compound; space group; system; functional; remark; result
Ta5N6; P63/mcm; dilute Rh solute; r²SCAN; "it replaces Ta; with a chemical potential of -1.7 eV for the replaced atom"; enthalpy of dissolution of the solute from its elemental form 1.14 eV
Bi1 O2 Y2; I4/mmm, tetragonal; dilute-limit Co incorporation; r²SCAN; "it replaces Bi; with a chemical potential of -0.93 eV for the replaced atom"; enthalpy of dissolution of the solute from its elemental form 2.28 eV
Co2B; I4/mcm; dilute F solute on B's site; r²SCAN; with a chemical potential of -0.57 eV for the replaced atom; enthalpy of dissolution of the solute from its elemental form 1.67 eV
alpha-Zr; P63/mmc; dilute Mo solute; r²SCAN; it replaces Zr; "enthalpy of dissolution of the solute from its elemental form 1.31 eV; solution enthalpy at the solid solubility limit 1.50 eV; misfit volume ΔV -9.7 Å³ per solute atom; impurity magnetic moment 0.9 μ_B; binding energy Eb of the most strongly bound adjacent solute–vacancy pair 0.27 eV"
tetragonal YSi2; -; dilute-limit Pt incorporation; r²SCAN; "it replaces Si; with a chemical potential of 0.0 eV for the replaced atom"; enthalpy of dissolution of the solute from its elemental form -3.41 eV
ordered Hf0.125Ti0.875N; Fm-3m, cubic; dilute-limit Al incorporation; r²SCAN; "it replaces Hf; with a chemical potential of -2.08 eV for the replaced atom"; enthalpy of dissolution of the solute from its elemental form -0.72 eV
antiperovskite Sc3InN; Pm-3m, cubic; dilute-limit Si incorporation; r²SCAN; "it replaces In; with a chemical potential of -1.95 eV for the replaced atom"; enthalpy of dissolution of the solute from its elemental form -1.74 eV
C1 Mo2; P-31m, trigonal; dilute-limit Al incorporation; r²SCAN; "it replaces Mo; with a chemical potential of -0.02 eV for the replaced atom"; enthalpy of dissolution of the solute from its elemental form 0.12 eV
Co1 Ge1 Mn2; Imm2, orthorhombic; dilute-limit As incorporation; r²SCAN; "it replaces Ge; with a chemical potential of -0.23 eV for the replaced atom"; enthalpy of dissolution of the solute from its elemental form 0.05 eV
Sn2 Y1 Zn1; P4/nmm, tetragonal; dilute-limit Ru incorporation; r²SCAN; "it replaces Zn; with a chemical potential of -0.14 eV for the replaced atom"; enthalpy of dissolution of the solute from its elemental form 0.02 eV
HfGe2; Cmcm; dilute Ga solute; r²SCAN; "it replaces Ge; with a chemical potential of -0.06 eV for the replaced atom"; enthalpy of dissolution of the solute from its elemental form -0.42 eV
face-centered cubic Al; -; dilute-limit Nb incorporation; r²SCAN; it replaces Al; "enthalpy of dissolution of the solute from its elemental form -1.03 eV; solution enthalpy at the solid solubility limit 0.89 eV; misfit volume ΔV 2.2 Å³ per solute atom; binding energy Eb of the most strongly bound adjacent solute–vacancy pair -0.32 eV"
SrCuSn2; Cmcm; dilute As solute; r²SCAN; "it replaces Sn; with a chemical potential of -0.27 eV for the replaced atom"; enthalpy of dissolution of the solute from its elemental form -0.64 eV
C1 Ga2 Mo2; P63/mmc, hexagonal; dilute point defect B_C; r²SCAN; with a chemical potential of -0.13 eV for the replaced atom; enthalpy of dissolution of the solute from its elemental form -0.53 eV
In4 Sr1; I4/mmm, tetragonal; dilute-limit Si incorporation; r²SCAN; "it replaces In; with a chemical potential of -0.09 eV for the replaced atom"; enthalpy of dissolution of the solute from its elemental form 0.76 eV
Eu1 S2 Tl1; R-3m, rhombohedral; dilute-limit Al incorporation; r2SCAN+rVV10; "it replaces Eu; with a chemical potential of -5.21 eV for the replaced atom"; enthalpy of dissolution of the solute from its elemental form -2.65 eV